formula	symmetry	method	spectral width of the indefinite-permittivity range [eV]	mean imaginary dielectric constant ε₂ due to interband transitions at wavelengths of 800 to 2500 nm
ordered PdIn0.2Al0.8	P4/mmm, no. 123	r²SCAN	0.00	8.4
Mg4Zn3Sn	P4/mmm	r²SCAN	0.00	36
La3Cu4Ga2	C2/m	r²SCAN	0.00	48
Sc5Pd6Zn	Immm	r²SCAN	0.00	28
La2Si3Zn2	Cmcm, no. 63	r²SCAN	0.00	48
Cu2ZnAlSe4	I-42m	r²SCAN	0.07	3.9
Nb12CuAl3	Pmmm	r²SCAN	0.00	57
HfLi2Pd2	I4/mmm, no. 139	r²SCAN	0.00	25